Simulation summary

compound, symmetry, case, theory, remark, result
triclinic Pd-Au-Ag compound Pd₅Au₄Ag₂, "P-1, #2", -, DFT-PBEsol, without LO-TO splitting, highest-frequency Γ mode without LO–TO splitting 192 1/cm
Ge7C, Pmm2, "Mn substituting for Ge (site 1 of 5), 1 in 56", DFT-PBEsol, -, energy of substitution 1.52 eV
CaY3, P-6m2, "Sr substituting for Y (next to 12 Y), 1 in 27", r²SCAN+D3(BJ)-ATM, doubtful: it includes the strain energy of another functional's geometry, energy of substitution 0.89 eV
L12 TiPd₃, -, "Au-for-Ti substitution, 1 of 8 replaced", vdW-DF3-opt1, doubtful, energy of substitution 1.73 eV
orthorhombic Cd₂ZnS₂Te, "Imm2, #44", -, DFT (r2SCAN), -, effective mass of electrons 0.13 m_0
tetragonal Sc₄Mn₄Pb₃Si (scandium manganese lead silicide), "I4mm, #107", -, MACE-MPA-0 (machine-learned potential), -, G_VRH 25.69 GPa; E_Hill 68.39 GPa; maximum phonon frequency at Γ (simulation cell) 349.6 1/cm; formation energy referenced to the P4/nmm phases of ScMnPb and ScMnSi 34.48 meV per atom; Poisson's ratio (Voigt–Reuss–Hill average) 0.331; longitudinal sound speed in the polycrystalline material 3.722 km/s
tetragonal Pd-Ag-Zn compound PdAg₄Zn₅ (101), "P4/mmm, #123", 12.1 Å thick layer, mBEEF, -, density of states within about 0.2 eV of the Fermi energy 0.285 states/eV per atom
orthorhombic PbClBr (110), "Pnma, #62", 5.9 Å thick layer, hybrid DFT (HSE06), -, theoretical energy band gap 4.35 eV
monoclinic PbSn₃S₄ (lead tin sulfide), "Pm, #6", "neutral S vacancy (site 2 of 4), 32-atom host supercell, chemical potentials taken from the elemental phases", rVV10, -, defect formation enthalpy ΔH_f 2.17 eV
Y2CoZn, P4/mmm, -, hybrid DFT (HSE06), doubtful: it includes the strain energy of another functional's geometry, heat of formation -0.35 eV atom⁻¹
CoNi, R-3m, "(10-11) surface, 8.5 Å film", DFT-PBEsol, -, net spin moment 1.17 μ_B/atom
rhombohedral Ba₂La₂NiTe₂O₁₂, "R-3, #148", "neutral Ni self-interstitial, supercell size: 38 atoms", DD-RSH-CAM, "doubtful: the moment doesn't fit the electron count, so bands are partly filled on this k-mesh", theoretical width of the largest electronic gap close to E_F 2.134 eV; theoretical occupied-unoccupied gap 0.000 eV; net magnetic moment of the simulation cell (spin only) 5 Bohr magnetons; largest atomic spin magnetic moment 1.861 Bohr magnetons
tetragonal Mn-Hg compound Mn₂Hg₅ (100), "P4/mbm, #127", 4.9 Å thick layer, DFT-PBEsol, -, density of states within about 0.2 eV of the Fermi energy 0.604 states/eV per atom; largest atomic spin magnetic moment 3.970 Bohr magnetons
Hf3Au2CuAl3, P-62m, -, DFT-PBEsol, -, bulk modulus B_0 148 GPa
cubic ErPdSb (erbium palladium antimonide), "F-43m, #216", "Au-for-Pd substitution, 1 of 8 replaced", DFT-PBEsol, -, density of states within about 0.4 eV of the Fermi energy 1.784 states/eV per atom; near-E_F spin polarization -87.09 %; net magnetic moment of the simulation cell (spin only) 21.56 Bohr magnetons; largest atomic spin magnetic moment 2.625 Bohr magnetons
monoclinic MnCo₂InN (manganese cobalt indium nitride), "P2/m, #10", "Sn-for-In substitution, 1 of 6 replaced", hybrid DFT (HSE06), not the ground state; doubtful: it includes the strain energy of another functional's geometry, energy of substitution 0.25 eV